DFT results

Q: What does HSE06-D3(BJ)//r2SCAN+rVV10 give for the reaction O-Ni(dmamp)* + H2O → O-Ni(OH)* + Hdmamp (co-reactant's ligand exchange; following O-H* + Ni(dmamp)2 → O-Ni(dmamp)* + Hdmamp; the grafted Ni is bonded to one O and one OH of the surface; dmamp = 1-dimethylamino-2-methyl-2-propoxo) on low-cristobalite SiO₂(101) with 4.9 single silanol groups per square nanometre (1.63 nm² cell) (remark: not checked against measurements; the reference surface isn't in its lowest form; the reference surface relaxed to a lower form)?
A: The desorption energy of the volatile product is 1.31 eV.

Task: estimate the HSE06-D3(BJ)//r2SCAN+rVV10 with a ωB97M-V cluster correction result for the reaction N-H* + AlH3(NEtMe2) → N-AlH2(NEtMe2)* + H2 (first ligand exchange) on (0001) surface of β-Si₃N₄ covered with NH₂ (6.0 nm⁻²) and NH (6.0 nm⁻²) (1.50 nm² cell) (remark: not checked against measurements; includes a rearrangement after desorption).
Answer: energy of desorption of the volatile reaction product -0.23 eV